{"formula": "PtPd6Hf", "sg": "P4/mmm, No. 123", "xc": "r2SCAN meta-GGA", "DOS(E_F) (with SOC) [per eV per atom]": 0.86}
{"formula": "CaNbIr2Al", "sg": "I-4m2", "xc": "r2SCAN meta-GGA", "single-crystal elastic constant C11 [GPa]": 170, "single-crystal elastic constant C12 [GPa]": 126, "single-crystal elastic constant C13 [GPa]": 123, "single-crystal elastic constant C33 [GPa]": 233, "single-crystal elastic constant C44 [GPa]": 31.1, "single-crystal elastic constant C66 [GPa]": 62.2}